DFT results

r2SCAN, on the structure from r2SCAN+rVV10 run on monoclinic BeCN2 (Cm) finished: r2SCAN electronic dielectric constant ε∞ = 3.52
r²SCAN run on orthorhombic LiN (Amm2), spin-restricted finished: ΔHf = -0.37 eV atom⁻¹
r²SCAN run on tetragonal Nb4LaNaO12 (I4/mmm) finished: crystal density = 4.93 g/cc, energy relative to competing phases = 26 meV per atom, crystal binding energy relative to isolated atoms = 6.61 eV atom⁻¹
r2SCAN+U+rVV10 run on tetragonal MnLiCs2Cl6 (P4/mmm) finished: net magnetization = 0.00 Bohr magnetons per atom
r²SCAN run on hexagonal AlAuLa (P-6m2) finished: crystal density = 8.33 g/cc, crystal binding energy relative to isolated atoms = 4.44 eV atom⁻¹, Fermi-level density of states = 0.547 per eV per atom
r²SCAN run on tetragonal AlBe4PS4 (I-4) finished: net magnetization = 0.00 Bohr magnetons per atom
r2SCAN+rVV10 run on tetragonal Tl2HgSiPo4 (I-42m) finished: mean atomic volume = 33.1 Å3/atom
r²SCAN run on monoclinic rubidium carbodiimide (Rb2CN2) (C2/m) finished: mean atomic volume = 20.6 Å3/atom
r²SCAN run on tetragonal Ga3ZnSm (I-4m2) (remark: 4f levels left out) finished: calculated bandgap = 0.00 eV
HSE run on monoclinic Zn3Cs2S4 (C2/c) finished: ΔHf = -1.07 eV atom⁻¹
r²SCAN run on orthorhombic RhLaC2 (Amm2) finished: crystal density = 7.33 g/cc, energy relative to competing phases = 22 meV per atom, crystal binding energy relative to isolated atoms = 6.58 eV atom⁻¹, Fermi-level density of states = 0.15 per eV per atom
r²SCAN run on tetragonal MnThSbN (P4/nmm) finished: largest site-resolved magnetic moment = 4.05 μB, magnetization = 0.00 T, energy of the lowest non-ferromagnetic order relative to the ferromagnetic state = -343 meV per magnetic atom